According to r2SCAN+U, MnVO3(AsO4) [P1] (element: Mg) has a calculated band gap after filling with magnesium of 2.02 eV.